Calculated properties

Compound & Space group & Theory & Result \\
\hline
plutonium(III) oxysulfide & P$\bar{3}$m1 & r²SCAN & bulk modulus 104 GPa \\
BaMnGe$_{2}$S$_{6}$ & C2/c & r2SCAN shifted to the HSE06 gap & calculated onset above band gap 0.37 eV; onset of direct absorption at 10 per μm 3.18 eV; direct absorption at 589 nm 0.00 per μm; efficiency of an ideal solar cell 0.5 μm thick by direct absorption 7.2 % \\
Pb2MgCl6 & P42/mnm & r2SCAN+rVV10 & mean Bader charge (Pb) 1.36 e; mean Bader charge (Mg) 1.75 e; mean Bader charge (Cl) -0.74 e \\
Zr$_{4}$SnC$_{2}$ & Cmcm & r²SCAN & mean interband ε2 from 800 to 2500 nm 26 \\